Simulation summary

Within PBEsol, the Ta₄Nb₅ (100) surface (I4/mmm, #139) (4.9 Å thick layer) is found to have a surface energy σ of 2.63 J m-2.

Within r²SCAN+SOC, a neutral Al-on-Pt antisite defect (Al_Pt) (site 2 of 3) in Sr₂Pt₄CuAl₃ (P4̄m2, #115) (30-atom supercell, elemental reference states) is found to have a formation energy of 1.70 eV.

Within r2SCAN, the (110) surface of CuZnBi (F-43m) (6.6 Å film) is found to have a nearest-neighbor distance averaged over all atoms of 2.554 Å, a height difference between the highest and lowest nuclei in the film of 5.027 Å and a shortest interatomic contact of 2.426 Å.

Nb3ReSe8 (Cm) was studied in r²SCAN+D3(BJ) (remark: doubtful), where its total magnetic moment per atom equals 0.13 Bohr magnetons per atom.